Computed values

With DFT (r2SCAN), we obtain for wurtzite AlN with Si on 18.8% of the cation sites and compensating vacancies on 6.25% of the cation sites (stress-free, one quasi-random Al36Si9N48 cell, single domain) (remark: not checked against measurements) a C11 of 380 GPa, a C12 of 126 GPa, a C13 of 97 GPa, a C33 of 352 GPa and a C44 of 115 GPa. Calculations on the inversion domain boundary of the type IDB* on (10-10) in GaP in P63mc (repeated every 30 Å) with HSE06 on r2SCAN geometries (remark: not checked against measurements) yield a computed band gap of the perfect crystal of 2.176 eV. With CCSD(T)//ωB97X-D3(BJ), we obtain for the gas-phase dissociative ionization e⁻ + S2F2 → SF⁺ + SF + 2 e⁻ (parent molecule: disulfur difluoride) (remark: not checked against measurements) a minimum energy thermochemically required for the reaction at 0 K of 13.37 eV. With r2SCAN+rVV10, we obtain for interstitial Mn in h-BN in P63/mmc a Bader charge of the Mn atom in charge state +2 of 1.40 e, a Bader charge of the Mn atom in charge state +1 of 1.00 e, a Bader charge of the Mn atom in charge state 0 of 0.76 e and a Bader charge of the Mn atom in charge state -1 of 0.52 e. With ωB97M-V/SMD//B3LYP-D4 with no outer waters, we obtain for the aqueous conversion of [Si(C6H6O7)(OH)2(H2O)] (trigonal bipyramidal, singlet, ligand bound by 1 alcohol O and 1 carboxyl O, protonated at carboxyl O ×2) to [Si(C6H6O7)(OH)2] (tetrahedral, singlet, ligand bound by 1 alcohol O and 1 carboxyl O, protonated at carboxyl O ×2) (balanced by liquid water; ligand, in any protonation state: citrate) (remark: not checked against measurements) a standard Gibbs energy change (ΔG°, 25 °C) of -19.8 kJ mol⁻¹. Calculations on wurtzite-structure AlN containing 16.7 at.% magnesium and 16.7 at.% zirconium relative to total cations (relaxed lattice parameters and positions (zero stress), one Al32Mg8Zr8N48 SQS, no configurational averaging) with r2SCAN+rVV10 yield a mean in-plane Born effective charge of Al (plane normal to c) of 2.62 e, a mean Born effective charge of aluminum parallel to the c axis of 2.74 e, a mean in-plane Born effective charge of Mg (plane normal to c) of 1.84 e, a mean Born effective charge of magnesium parallel to the c axis of 2.03 e, a mean in-plane Born effective charge of Zr (plane normal to c) of 3.84 e and a mean Born effective charge of zirconium parallel to the c axis of 4.20 e. Calculations on the etch step (*O)3Ti(OH) + HF(g) + H2O(g) → (*O)3TiF + H2O(g) + H2O(g) (HF replacing OH, with H2O as the proton's relay; Ti in place of the reacting Si atom) on low-cristobalite SiO2(101) carrying 4.9 single silanol (≡Si–OH) sites per nm² (1.63 nm² surface cell) with HSE06-D3(BJ)//r2SCAN+rVV10 yield a computed pre-reaction bandgap of the thin slab with surface states of 6.40 eV, a highest occupied level of the slab relative to the vacuum level before reaction of -9.17 eV, an E_LUMO − E_vac of the slab before reaction of -2.77 eV, a computed gap between the highest occupied and lowest unoccupied levels of the thin slab, surface states included, after the step and loss of any gaseous product of 6.38 eV, a highest occupied energy level of the slab relative to vacuum after the reaction step and removal of any gaseous product of -9.16 eV and a lowest unoccupied eigenvalue of the reacted slab, referenced to the vacuum level, with no gas-phase products present of -2.78 eV. Calculations on gaseous Mg(NH2)2 (name: diamidomagnesium) with ωB97X-D3(BJ) yield an E_ZPE of 1.315 eV, a smallest harmonic wavenumber of 142 1/cm and a maximum harmonic vibrational wavenumber of 3666 1/cm. Calculations on one impact of a neutral 4 eV Xe atom on bare Pt(111) (incident at 45° from the normal, on a line that passes 1.09 Å from Pt at the top and 1.00 Å from Pt at the top, slab at 0 K, at the moment of the greatest force on the projectile) with r2SCAN+rVV10 on r2SCAN geometries (remark: not checked against measurements; one trajectory, not a mean) yield a potential energy V (zero for the slab at rest with the projectile far away) of 1.51 eV. Calculations on an additional H atom in a-Pd78Cu6Si16 (one cell, deepest site, neighbors: Pd (1.80 Å), Pd (1.84 Å), Pd (1.92 Å), Pd (1.99 Å), ZPE excluded) with DFT (r2SCAN) (remark: this method missed its lab check on diffusion barriers; a learned potential made the glass) yield an E_sol (most stable site, per atom, vs. H2 gas) of -0.28 eV. Calculations on gaseous Si(CH2SiMe3)(OMe)3 (name: trimethoxy(trimethylsilylmethyl)silane) with B2GP-PLYP-D3(BJ)//ωB97X-D3(BJ) (remark: not checked against measurements) yield a vertical IP of 9.74 eV and an adiabatic ionisation potential (AIP) for forming the cation as weakly bound fragments of 8.20 eV. With HSE06 on r2SCAN geometries, we obtain for an In atom (bonded to 4 O; to 5 O without the defect; 2.53 Å from the defect) at an O vacancy (charge +2; the missing O was bonded to 3 In and 1 Ga; nearest metals In at 2.1 Å, In at 2.5 Å, In at 2.5 Å, Ga at 2.8 Å and Ga at 3.7 Å) in In-Ga-Zn oxide (amorphous, 3:2:1 metal atomic ratio) (remark: such values missed their lab check, which had only other elements; a learned potential made the glass) a ¹¹⁵In NQCC (C_Q) of 239 MHz. Calculations on a Ga atom (with a share of the trapped electrons; neighbours O at 1.93, 1.95 and 1.99 Å; nearest metal Zn at 2.51 Å; 1.77 Å from the defect) at an O vacancy holding one H (charge -1; as H on metal; the missing O was bonded to 1 In, 2 Ga and 1 Zn; nearest metals Zn at 1.5 Å, Ga at 1.8 Å, Ga at 2.1 Å, Zn at 2.6 Å and In at 3.6 Å) in In-Ga-Zn oxide (amorphous, 2:3:1 metal atomic ratio) with HSE06 on r2SCAN geometries (remark: such values missed their lab check; a learned potential made the glass; metals trap two of the electrons, and in HSE06 such forms are almost never as stable as charge +1) yield a gallium-71 quadrupolar coupling C_Q of -28.3 MHz and an electric-field-gradient (EFG) asymmetry η of 0.10. Calculations on CF3C(O)2CHCO/Cu(111) with rev-vdW-DF2 (remark: this method missed its lab check) yield an E_f (vs. H2O(g), CH4(g), HF(g), H2(g)) of 8.28 eV. With hybrid DFT (HSE06), we obtain for an O vacancy with two H inside, in amorphous InGaZnO (cation ratio In:Ga:Zn = 2:1:3) (7 sampled electron trap sites, EF at the CBM) (remark: a learned potential made the glass; not checked against measurements) a fraction of sites with stable charge state +2 of 100 %. With DFT (r2SCAN), we obtain for W migration by the interstitial mechanism in V2N in P-31m (remark: not checked against measurements) an energy cost of the true interstitial over the most stable form, where it replaces a host atom on its site of 0.67 eV.